When NaPS2 (C2/c) is calculated with r2SCAN meta-GGA, the E_f is -0.78 eV atom⁻¹.
When Tl3OCl (P6_3/mmc) is calculated with HSE06 hybrid DFT, the E_f is -0.69 eV atom⁻¹.
We ran r2SCAN meta-GGA on Ba2Be(PO4)2 (Pc) and found that its E_f is -2.98 eV atom⁻¹.
We ran r2SCAN+rVV10 on KLi2AlF6 (Imm2) and found that its E_f is -3.47 eV atom⁻¹.